DFT results

compound  system  functional  remark  standard deviation over atoms of the initial-state Ga 1s shift [eV]  lowest initial-state Ga 1s binding-energy shift (relative to their mean) [eV]  highest initial-state Ga 1s binding-energy shift (relative to their mean) [eV]
amorphous In-Ga-Zn oxide (In:Ga:Zn = 3:2:1)  24 Ga atoms, defect-free, quenched sample 2  r2SCAN  not checked against measurements; a learned potential made the glass  0.33  -0.66  0.77
amorphous In-Ga-Zn oxide (In:Ga:Zn = 3:1:2)  12 Ga atoms, defect-free, quenched sample 6  r2SCAN  not checked against measurements; a learned potential made the glass  0.19  -0.29  0.41
amorphous In-Ga-Zn oxide (In:Ga:Zn = 3:1:1)  14 Ga atoms, defect-free, quenched sample 1  r2SCAN  not checked against measurements; a learned potential made the glass  0.23  -0.37  0.47
low-density amorphous structure of InGaZnO$_4$ at 4.75 grams per cubic centimetre  24 Ga atoms, undefected host, quenched structure no. 5  r2SCAN  not checked against measurements; a learned potential made the glass  0.23  -0.30  0.45
non-crystalline In-Ga oxide of metal composition In:Ga = 1:1  36 Ga atoms, undefected host, quenched structure no. 3  r2SCAN  not checked against measurements; a learned potential made the glass  0.17  -0.39  0.25
non-crystalline Ga-Zn oxide of metal composition Ga:Zn = 1:1  36 Ga atoms, undefected host, quenched structure no. 2  r2SCAN  not checked against measurements; a learned potential made the glass  0.22  -0.40  0.47